Computed values

| compound | space group | system | theory | remark | result |
|---|---|---|---|---|---|
| triclinic ordered GeSe0.75S0.25 | P-1 | Au substitutional on Ge (AuGe), ordered alloy, 2i site coordinated by 1 S and 2 Se, mean distance 2.53 Å | DD-RSH-CAM | a further charge may be stable; this method missed its lab check | highest stable charge q 0.00 e |
| rhombohedral perovskite lanthanum aluminate | - | Li in an interstitial position (Li_{i}) | r²SCAN with HSE06 band edges | a lower state may be missing; a further charge may be stable | highest stable charge q 1 e; lower end of the stable charge-state range 0.00 e |